DFT results

- Ce2HfN3 [P-3m1]: r2SCAN max. atomic moment 0.39 μB, magnetisation μ0M 0.00 T, magnitude of the spin polarisation P at the Fermi energy 0.00 %, energy by which FM order is favored over the best competing order -7 meV per magnetic atom
- Cu6AuO8 [P2/m]: r2SCAN density ρ 6.73 g/cm^3, signed distance to the hull of all other phases (positive above) 38 meV per atom, cohesive energy 3.91 eV/atom, N(EF) 0.12 per eV per atom
- Sr3IrO6 [Ia-3]: a learned potential, on slabs that it relaxed and DFT didn't area-weighted surface energy of the Wulff shape (MLIP-relaxed slabs, no DFT relaxation) 0.51 J/m2, fractional contribution of the dominant facet family to the Wulff surface area, using MLFF-relaxed rather than DFT-relaxed slabs 100 %, flatness of the equilibrium crystal shape from slabs relaxed with a machine-learning potential rather than DFT 1, Wulff shape elongation (MLIP-relaxed slabs, no DFT relaxation) 1, sphericity Ψ of the Wulff construction from slabs optimized with a machine-learned interatomic potential and not with DFT 0.85
- Dy2NCl3 [Pbcn]: r2SCAN+rVV10 energy gain upon hole self-trapping 0.53 eV, depth of the in-gap state of the self-trapped hole 1.43 eV, self-trapped hole (STH) migration energy 0.10 eV
- Mg2PtO4 [Imma]: B3LYP calculated direct band gap 3.17 eV, density ρ 6.48 g/cm^3
- SrSn2O5 [Cmcm]: HSE06 formation energy -1.93 eV/atom
- Rh3Ga4 [P4/mmm], (112) slab: r2SCAN+rVV10 surface energy 1.50 J/m2
- Cs4(NH2)2S [P4/mbm], (112) slab: r2SCAN+rVV10 (remark: perhaps lowered by a distortion) surface energy 0.12 J/m2
- PdCu6Au6Zn3 [P4/mmm]: r2SCAN density ρ 13.52 g/cm^3, cohesive energy 3.41 eV/atom, N(EF) 0.30 per eV per atom
- Mg7In2 [P-31m]: r2SCAN density ρ 3.24 g/cm^3, signed distance to the hull of all other phases (positive above) 51 meV per atom, cohesive energy 1.91 eV/atom, N(EF) 0.33 per eV per atom
- ordered Cd0.5Zn0.5SnAs2 [I-4]: r2SCAN+rVV10 calculated band-gap energy 0.15 eV
- ordered Mg5.75Zn0.25SbAsN2 [Pmm2]: r2SCAN shear modulus 71 GPa, modulus of elasticity in tension 169 GPa